- TiSi$_{2}$ (Fddd), free-standing (010) slab, 0.62 nm thick,, shortest axis: a, longest axis: c, atomic layers: 9, termination: Si on both faces (cut 0.72 Å above the next Ti layer), top-face adsorbate: ordered F, coverage: 4.9 atoms/nm²: DFT-r2SCAN adsorption height of F relative to the highest film atom 1.33 Å, closest contact distance from adsorbed fluorine to any titanium atom 1.80 Å